According to r²SCAN+rVV10//rev-vdW-DF2, the reaction SiO* → O* + Si* on Al/Co-terminated CoAl(110) (remark: the same calculation in rev-vdW-DF2 missed its lab check; the slab's lower magnetic state isn't used) has a reaction barrier measured from the adsorbed reactant of 0.37 eV and a TS energy vs. gas-phase reactant of -2.86 eV.
At the r²SCAN + harmonic transition-state theory level, an unsaturated bond on a Si atom bonded to three other Si atoms, close to the interface of HfSiO4 on Si(001) (0.5 Å into the Si from interface 2, the lower (001) face of Si against HfSiO4, total charge 0, reaction: Si-H → bare Si + H in a nearby bond) (remark: one path at one site in one model; only H's modes are counted; no tunnelling; the same calculation in HSE06 missed its lab check) shows a forward-rate isotope ratio, H over D, at T = 125 °C of 1.8, a forward-rate isotope ratio, H over D, at T = 400 °C of 1.6, a kr,H/kr,D at 125 °C of 1.8 and a kr,H/kr,D at 400 °C of 1.6.
According to r²SCAN ΔSCF, a Ga atom (neighbours O at 1.79, 1.88 and 2.00 Å; H at 1.53 Å; nearest metal Ga at 3.01 Å; 1.53 Å from the defect) at an O vacancy holding one H (charge +1; as H on metal; the missing O was bonded to 3 Ga; nearest metals Ga at 2.0 Å, Ga at 2.2 Å, Ga at 2.7 Å, Ga at 3.0 Å and Ga at 3.3 Å) in non-crystalline In-Ga oxide of metal composition In:Ga = 1:5 (remark: not checked against measurements; a learned potential made the glass; includes a lasting rearrangement of the glass; without the cell's charged background, about 0.2 eV higher per unit of positive charge) has a Ga 2p XPS binding energy shift vs. the mean over Ga atoms in the defect-free film of -0.30 eV.
At the DD-RSH-CAM level, interstitial N in alpha-GeSe (Pnma) (remark: a charge may not be stable; a lower state may be missing; a further charge may be stable; this method missed its lab check) shows a lowest stable charge state of -3 e.
According to DFT-LDA, wurtzite AlN doped with Zr (6.25% of cation sites), charge-compensated by cation vacancies (2.08% of cation sites) ((0001) film, biaxial strain ε = -2%, one quasi-random cation arrangement in an Al44Zr3N48 cell) (remark: the same calculation in r2SCAN+rVV10 missed its lab check) has a kt^2 of 11.3 %.
At the transition-state theory on rev-vdW-DF2//r²SCAN+rVV10 level, the reaction O-H* + GaMe3 → O-GaMe2* + CH4 (first ligand exchange) on hydroxylated monoclinic ZrO2(-111) with 4.5 bridging OH/nm² (surface supercell of 1.33 nm²) (remark: r2SCAN+rVV10 missed its lab check on barriers) shows a log rate (base 10, s⁻¹ per free site) with the gas at 1 Torr as the initial state, at 100 °C of 0.8, a log rate (base 10, s⁻¹ per free site) with the gas at 1 Torr as the initial state, at 200 °C of 0.3, a log rate (base 10, s⁻¹ per free site) with the gas at 1 Torr as the initial state, at 300 °C of 0.1, a log rate (base 10, s⁻¹ per free site) with the gas at 1 Torr as the initial state, at 400 °C of -0.1, a log₁₀ of the first-order rate constant for reaction from the adsorbed state, in s⁻¹, at 100 °C of 1.4 and a log₁₀ of the first-order rate constant for reaction from the adsorbed state, in s⁻¹, at 200 °C of 3.7.
According to r²SCAN ΔSCF, an O atom (neighbours Zn at 1.97 Å (which has 4 O), In at 2.09 Å (5 O), In at 2.20 Å (6 O), In at 2.20 Å (6 O)) in amorphous In-Ga-Zn-O (In:Ga:Zn = 10:1:1) (defect-free quenched configuration #2) (remark: not checked against measurements; a learned potential made the glass) has an O 1s XPS binding energy shift vs. the mean over O atoms in the defect-free film of 0.63 eV.
At the r²SCAN+rVV10 level, a short-circuited TiN(111)/AlN(0001)/TiN(111) capacitor with a wurtzite film and Ti-terminated electrodes (10 cation layers, mismatch taken up by straining the rock-salt TiN, abrupt interfaces, no domain walls) (remark: not checked against measurements) shows an out-of-plane zero-field polarization of the structure at the film center, relative to the layered hexagonal phase of 135.9 μC cm⁻², an out-of-plane strain at the film centre with respect to bulk constrained to the same in-plane lattice of 0.0 % and an average out-of-plane polar displacement of cations relative to anions in the bulk of 0.59 Å.